First-principles data

According to r²SCAN, the (2 1 1) surface plane of AgCu3I4 (space group P-43m, #215) (remark: perhaps lowered by a distortion) has a surface energy of 0.14 J/m2.
At the r²SCAN+U+rVV10 level, Na2FeO4 (space group Cmcm, #63) shows a shear modulus of 21 GPa and a Young's modulus of 54 GPa.
At the r²SCAN+rVV10 level, LiCd2AlS4 (space group Pmn21) shows a volume of 22.2 Å³/atom.
According to r²SCANh, AuSc31Se32S16 (space group C2/m, #12) has a theoretical band gap of 1.64 eV.
At the HSE06 level, AlTiO2(AsO4) (space group C2, #5) shows a theoretical band gap of 4.65 eV.
According to r²SCAN+rVV10, Lu2CdSe4 (space group Imma, #74) has a volume of 25.5 Å³/atom.
At the r²SCAN level, Ba4Mg(CN2)4F2 (space group P21/c, #14) shows a volume of 15.1 Å³/atom.
According to HSEsol, Ca2Bi3SbO12 (space group P312, #149) has a theoretical band gap with spin-orbit coupling of 3.23 eV, a density of 6.74 g/cm³ and an energy above competing phases of 43 meV/atom.
At the r²SCAN level, the (11-20) surface plane of ScMo2N3 (space group R32, #155) shows a surface energy of 2.60 J/m2.
At the r²SCAN level, La4Pd3Cu (space group Pmm2) shows a volume of 25.6 Å³/atom.
At the evGW0 from r²SCAN level, Tl4SiCS6 (space group P-1, #2) shows a least direct gap by evGW0 of 2.90 eV.
At the r²SCAN level, monoclinic Ta6S shows an elongation of the equilibrium shape of 1.01, a flatness of the equilibrium shape of 1.11, a share of the equilibrium shape on its main form of face of 20 %, a mean surface energy of the equilibrium shape of 2.23 J/m², a formation energy of a 5 nm particle of -0.015 eV per atom and a sphericity of the equilibrium shape of 0.95.
According to r²SCAN, TiPt2Zn (space group P4/mmm) has a net magnetic moment of 0.00 μB/atom.
At the r²SCAN level, Al2Cr3O12 (space group R-3, #148) shows a density of 2.82 g/cm³, an energy above competing phases of -46 meV/atom and a cohesive energy of 5.25 eV/atom.
At the r²SCAN+rVV10 level, Mg2RhAgSb2 (space group P21/m, #11) shows a shear modulus of 18 GPa and a Young's modulus of 51 GPa.
According to r²SCAN+rVV10, In4SnSe2S6 (space group Cm, #8) has a bulk modulus of 58 GPa.